1. ZrGe2O6 (P-31m, no. 162): HSE06 E_form -2.31 eV per atom
2. AlTa2O6 (P42/mnm, no. 136): PBE0 calculated band gap Eg 2.21 eV
3. Sc2CuSi2 (P4/mbm): r²SCAN E_form -0.69 eV per atom
4. Cd2ZnTe3 (Cc, no. 9), temperature: 900, bands: hse06, doping: 19: Boltzmann transport at a constant relaxation time (r2SCAN's bands fitted to HSE06's, with spin-orbit coupling) p-type Seebeck coefficient S (10¹⁹ cm⁻³, 900 K, CRTA) 417 μV K⁻¹, conductivity mass of holes (p = 10¹⁹ cm⁻³, T = 900 K) 0.58 mₑ, Fermi surface complexity factor at a hole concentration of 10¹⁹ cm⁻³ and 900 K 1.8, p-type power factor maximised over carrier concentration at 900 K for a 10 fs scattering time 29.8 μW/(cm K²), maximum p-type power factor along the best axis at 900 K (τ = 10 fs) 31.4 μW/(cm K²), best-to-worst-axis S²σ ratio at 900 K, at the hole concentration that maximizes the best-axis S²σ 1.1
5. PbCd6O8 (Fm-3m, no. 225), (100)-oriented surface: r²SCAN surface energy σ 0.74 J/m^2
6. Sc2HfN3 (Immm, no. 71), temperature: 300: Boltzmann equation in r2SCAN (remark: without scattering by electrons; metallic, and in good metals electrons carry most of the heat; the lattice part leaves out scattering by electrons, so may be too high) directionally averaged lattice thermal conductivity κL at 300 K from the r2SCAN phonon BTE 24.91 W/mK, lattice thermal conductivity along the least conductive direction at 300 K (BTE, r2SCAN) 21.01 W/mK, κL anisotropy (max/min) at 300 K from the r²SCAN phonon BTE 1.49
7. La2SBr2 (R-3m), element: S, hole: whole: HSE06, with a whole hole first inflection point of the S K-edge (HSE06) 2469.4 eV, HSE06 position of the first S K-edge XANES peak 2470.1 eV, X-ray absorption cross-section at the first maximum of the sulfur K edge calculated with HSE06 0.115 Mb, S K-edge XAS energy at maximum intensity, E_max (HSE06) 2472.8 eV
8. Pr3GaSe2 (C2/m, no. 12), temperature: 300: r²SCAN (remark: without scattering by electrons; metallic, and in good metals electrons carry most of the heat; the lattice part leaves out scattering by electrons, so may be too high) highest principal lattice thermal conductivity (LTC) at 300 K from an r2SCAN phonon BTE calculation 10.92 W/mK, direction-averaged phonon thermal conductivity of the isotopically pure crystal at 300 K from the Boltzmann transport equation with r2SCAN 10.06 W/mK, κL along a at 300 K (BTE, r2SCAN) 10.75 W/mK, lattice thermal conductivity along the b axis at 300 K (BTE, r2SCAN) 9.05 W/mK, c-axis phonon thermal conductivity κph at T = 300 K (Boltzmann transport equation, r²SCAN meta-GGA) 10.44 W/mK
9. AgFeCl5 (C2/c, no. 15): r2SCAN+rVV10 density 3.10 g/cm3, energy relative to competing phases 45 meV/atom, cohesive energy per atom 2.93 eV per atom
10. SrNi4O8 (R-3m, no. 166): derived from displacements and Berry phases for the dielectric response (r2SCAN+U) wavenumber of the lowest infrared-active vibration 93 cm-1
11. CaAg4Al (Cmmm, no. 65): revTPSS E_form -0.20 eV per atom
12. Ca4MnO5 (C2/m), temperature: 300: HSE06 (remark: without scattering by spins) lattice thermal conductivity along the most conductive direction at 300 K from the Boltzmann transport equation with HSE06 5.45 W/mK, κL,avg (300 K, isotopically pure, BTE, HSE06) 4.62 W/mK, κL along a at 300 K (HSE06, BTE) 4.53 W/mK, HSE06-BTE κl ∥ b at 300 K 5.45 W/mK, lattice thermal cond. κ_latt ∥ c (T = 300 K, HSE06, Boltzmann eq.) 4.30 W/mK